Computed values

NiAg4Al5 (P3m1) by EAM (force field) (remark: doubtful: it relaxed to a cell whose proportions differ from the given one's by over 8%) → C44 21.22 GPa, Poisson's ratio (Voigt–Reuss–Hill average) 0.357